{"formula": "B diffusion along the Σ17 (530)[001] symmetric tilt grain boundary in bcc W", "xc": "RPBE", "remark": "the same calculation in r2SCAN missed its lab check", "energy of substitutional B above the most favourable B configuration there [eV]": 1.62, "excess energy of B on an interstitial site over the most favorable B configuration there [eV]": 0.00}